1. unsupported (101) nanosheet comprising 5 cationic layers of t-HfO2 (P42/nmc), 3.6 × 3.6 × 5.2 Å cell setting, surface peroxide formed by adding 4 O per face per 45 Å² cell: r2SCAN+rVV10 (remark: not checked against measurements; the film left that phase as it relaxed, and what it became depends on the search) average bond length d_avg in cation layer 1 counted from the side where the vacuum level is higher 2.136 Å, average bond length d_avg in cation layer 2 counted from the side where the vacuum level is higher 2.100 Å, average bond length d_avg in cation layer 3 counted from the side where the vacuum level is higher 2.097 Å, average bond length d_avg in cation layer 4 counted from the side where the vacuum level is higher 2.109 Å, average bond length d_avg in cation layer 5 counted from the side where the vacuum level is higher 2.137 Å
2. unsupported (001) nanosheet comprising 6 cationic layers of m-ZrO2 (P21/c), exchange of one O for 2 F on both faces, 1 per face per 27 Å² cell: r2SCAN+rVV10 (remark: not checked against measurements) mean cation–anion bond length in cation layer 1 (numbered from the surface, average of the two faces) 2.093 Å, mean cation–anion bond length in cation layer 2 (numbered from the surface, average of the two faces) 2.144 Å, mean cation–anion bond length in cation layer 3 (numbered from the surface, average of the two faces) 2.143 Å